DFT results

CaNiIn2, (001) film, approx. thickness 8 Å, Sn instead of the outermost In; HSE; electronic DOS in a window of about ±0.2 eV centered on the Fermi energy 0.437 states/eV per atom
SrFeRhAs2 (I-4m2), (100) facet, 4.0 Å slab; HSE (remark: doubtful); electronic DOS in a window of about ±0.2 eV centered on the Fermi energy 0.206 states/eV per atom; electron spin polarization in an energy window around EF -4.79 %
SrZnSn2 (P2_1/m); GGA-PBEsol; electronic DOS in a window of about ±0.2 eV centered on the Fermi energy 0.245 states/eV per atom
Ta5Ni8 (R-3m), (10-11) facet, 4.1 Å slab; GGA-PBEsol; electronic DOS in a window of about ±0.2 eV centered on the Fermi energy 1.218 states/eV per atom
ordered Hf0.8Zr0.2C (I4/mmm); GGA-PBEsol; electronic DOS in a window of about ±0.2 eV centered on the Fermi energy 0.137 states/eV per atom; GH 186.4 GPa; isotropic Young's modulus in the Voigt–Reuss–Hill (VRH) scheme 446.6 GPa; second-order elastic constant C11 487.7 GPa; second-order elastic constant C12 145.7 GPa; second-order elastic constant C13 105.1 GPa
W2Pt4Ni3 (C2/m), (100) facet, 8.1 Å slab; GGA-PBEsol; electronic DOS in a window of about ±0.2 eV centered on the Fermi energy 0.859 states/eV per atom
In2AlAs3 (P-3m1), (10-10) surface, 16.9 Å film; LDA; electronic DOS in a window of about ±0.2 eV centered on the Fermi energy 0.414 states/eV per atom
La3Cu2Zn (P4/mmm), (110) surface, 10.3 Å film; HISS; electronic DOS in a window of about ±0.2 eV centered on the Fermi energy 0.791 states/eV per atom